{"compound": "Ti4N3O", "space_group": "Cmmm", "system": "on the lattice of Ti4C3O", "method": "r²SCAN", "average nearest-neighbor distance [Å]": 2.106, "mean distance d_avg of the 6 nearest atoms from the N site [Å]": 2.127}
{"compound": "ZnInPO", "space_group": "Pmc21", "system": "-2.25% uniaxial strain along [100], other dimensions held", "method": "r²SCAN", "average nearest-neighbor distance [Å]": 2.140, "shortest P–neighbor distance in the first coordination shell [Å]": 2.277, "distance from phosphorus to the furthest atom in its first coordination sphere [Å]": 2.500}